First-principles data

Compound; Symmetry; Case; measured; Functional; Remark; Result
FeAsO4(100) surface; Pmn2_1; 8.7 Å thick film; -; r²SCAN; not the ground state; EA 6.5 eV
Sr2RhGa6; -; (10-10)-oriented film, thickness ≈ 10 Å, indices referred to the ordered cell; -; vdW-DF-cx; -; work function Φ 2.3 eV
YPo(10-10) surface; Fm-3m; 5.1 Å thick film; -; HSE; -; EA 3.1 eV
calcium titanate-type MgAl2O4; -; As_O center (next to 4 Al), on 1 of 40 sublattice sites; -; SCAN+rVV10; -; "theoretical largest eigenvalue gap in the neighborhood of the Fermi level 2.655 eV; theoretical energy separation between the highest filled and lowest empty states 1.476 eV"
Ba2In5Al2Ga; P-4m2; -; -; TM; -; density of states N(E) averaged over approximately EF ± 0.4 eV 0.305 states/eV per atom
Y3CoTe(110) surface; P2_1/m; 10.4 Å thick film; -; HSE; doubtful: it includes the strain energy of another functional's geometry; γ_surf 1.1 J m-2
Mg2Y3Au3Zn; Cm; -; -; GGA-PBEsol; doubtful: it relaxed to a cell whose proportions differ from the given one's by over 8%; density of states N(E) averaged over approximately EF ± 0.4 eV 0.715 states/eV per atom
MgSn2As2(11-20) surface; R-3m; 8.1 Å thick film; -; r²SCAN; -; γ_surf 0.5 J m-2
MgPd2Ag; P4/mmm; Li substituting for Pd, 1 in 16; -; HSE; -; substitution energy 0.2 eV
Sr2LaFe3O9; P-3m1; V_Fe^{0} center (site 2 of 2), 45-atom simulation cell; -; r²SCAN; -; "mean radial displacement of the defect's first coordination shell (positive outward) 0.175 angstrom; maximum host-atom displacement 0.184 angstrom"
Ti2TaPt3; Imma; Nb_Ti center (next to 8 Pt, 2 Ta and 2 Ti), on 1 of 12 sublattice sites; -; PET-OMat-S (machine-learned potential); -; substitution energy 0.5 eV
Ti2Ge; I4/mmm; -; -; r²SCAN; -; density of states N(E) averaged over approximately EF ± 0.4 eV 0.926 states/eV per atom
ordered WSe0.5Te1.5; Pm; ultrathin sheet, 4-layer slab; -; rVV10; doubtful; work function Φ 4.5 eV
YAgSeTe; Cmm2; Ag_Y^{0} center (next to 4 Se and 2 Te), 32-atom supercell, referenced to the pure elements; -; r²SCAN; -; E_f 6.0 eV
SrAgIn(10-10) surface; P-62m; 13.5 Å thick film; -; r2SCAN+SOC; -; density of states N(E) averaged over approximately EF ± 0.2 eV 0.568 states/eV per atom
Ag2CdSiS2Se2(110) surface; Fmm2; 8.5 Å thick film; -; HSE; -; ionization potential (IP) 6.1 eV
Ti6Al2O; -; (0001)-oriented film, approximately 9 Å thick, indexed in the ordered unit cell, with Hf on the outermost Ti sites; -; r²SCAN; -; density of states N(E) averaged over approximately EF ± 0.2 eV 1.000 states/eV per atom
HfO2; Pca21; (110) surface, 3.6 Å film; bulk HfO2 (phase not stated): band gap = 5.6 eV; HLE16; -; theoretical Eg 4.5 eV
CoNiSi2(001) surface; P2_1; 4.4 Å thick film; -; vdW-DF2; -; density of states N(E) averaged over approximately EF ± 0.2 eV 0.517 states/eV per atom
BaMgAu2Zn2(10-10) surface; P-3m1; 3.9 Å thick film; -; GGA-PBEsol; -; theoretical Eg 0.0 eV
Ti2InN; R-3m; Ga_In center, on 1 of 7 sublattice sites; -; HSEsol; -; density of states N(E) averaged over approximately EF ± 0.4 eV 0.344 states/eV per atom
SnSi5C4Ge2; Pmm2; Ge_Sn^{0} center, 48-atom supercell, referenced to the pure elements; -; rMS-RPBEl; doubtful: it includes the strain energy of another functional's geometry; E_f -0.9 eV
Mg3PdAl3Ge2; P-62m; -; -; WC; -; formation energy per atom -0.4 eV atom⁻¹
CdZnSSe(100) surface; Pmn2_1; 6.1 Å thick film; -; PET-OMat-S (machine-learned potential); -; γ_surf 0.3 J m-2
Pd3InSn; C2/m; -; -; HSE; doubtful: it includes the strain energy of another functional's geometry; formation energy per atom -0.7 eV atom⁻¹
SnPS3; R-3; -; -; r2SCAN+rVV10; -; me* 0.98 m_e
Co3PdNi; R3m; -; -; MGGAC; -; "density of states N(E) averaged over approximately EF ± 0.2 eV 0.874 states/eV per atom; degree of spin polarisation around EF -67.30 %; largest on-site spin moment 1.981 μ_B"
Al3B2As5; Cm; V_As^{0} center (next to 1 B), 30-atom simulation cell; -; vdW-DF-cx; -; "total spin moment ms of the cell 0.982 μ_B; largest on-site spin moment 0.265 μ_B"
AgCuAl3; P-3m1; In_Ag center, on 1 of 8 sublattice sites; -; DFT-LDA; -; density of states N(E) averaged over approximately EF ± 0.4 eV 0.332 states/eV per atom
Sr2PdTeO6; C2/m; La substituting for Sr, 1 in 6; -; r²SCAN; -; "length of lattice vector a 10.63 angstrom; b-axis lattice constant 5.457 angstrom; c-axis lattice parameter 5.166 angstrom; mean distance between the dopant and its 8 nearest neighbours 2.598 angstrom; volume change per atom 1.037 %"
Co2AlGa3; Pn-3m; -; -; SCAN; -; theoretical Eg 0.0 eV
HfTeSe4; C2/m; -; -; r²SCAN; -; me* 0.15 m_e